Simulation summary

Compound & Functional & Remark & Dissociation energy at 0 K [eV] \\
\hline
dissociation of BeF⁻ into Be and F⁻ in the gas phase & ωB97M-V//ωB97X-D3(BJ) & not checked against measurements & 3.48 \\